Simulation summary

r²SCAN+rVV10 gives the band of the symmetric Ge-H stretch of GeH3 bonded to Ge (one mode per cell) at the reacting site before the step GeH3* → GeH* + H2(g) (at two bonded surface atoms (Ge-GeH3 and Ge-H)) on otherwise hydrogen-terminated Si(110) surface (1.3 nm² supercell) a band position (harmonic approximation) of 2114 cm^-1, an anharmonicity-corrected wavenumber (Morse model) of 2036 cm^-1 and a harmonic frequency of the deuterated isotopologue (D replacing H) of 1499 cm^-1.
r²SCAN+rVV10 predicts that the band of the O-H stretch of OH bonded to Si (3 modes per cell) at the reacting site before the step O-H* + HfBr4 → O-HfBr3* + HBr on (101)-oriented alpha-cristobalite SiO2 with 4.9 Q3 Si-OH surface sites per nm² (1.6 nm² supercell) (remark: such values missed their lab check in r2SCAN+rVV10) has an intensity-weighted band centre (harmonic) of 3772 cm^-1, an anharmonicity-corrected wavenumber (Morse model) of 3582 cm^-1 and a harmonic frequency of the deuterated isotopologue (D replacing H) of 2747 cm^-1.
PBEsol at r²SCAN's lattice predicts that a complex of Y incorporated on the Hf sublattice and a H interstitial defect (Y_{Hf}–H_{i}) in monoclinic hafnia (charge 0, C1 symmetry, local vibrational mode: the highest of 2, mainly a stretch of O-H) has a harmonic wavenumber ν̃ of 3275 cm^-1.
rev-vdW-DF2 predicts that the band of the rock of NH2 bonded to Mo (one mode per cell) at the reacting site after the step N-MoF5* + NH3 → N-MoF4(NH2)* + HF (earlier: MoF6 binds at N-H and loses F as HF; one surface proton had also moved) on β-phase Si3N4 (0001) surface with areal densities of 6.0 NH2/nm² and 6.0 NH/nm² (1.5 nm² supercell) (remark: such values missed their lab check in r2SCAN+rVV10; the product may have lower forms) has a band position (harmonic approximation) of 698 cm^-1.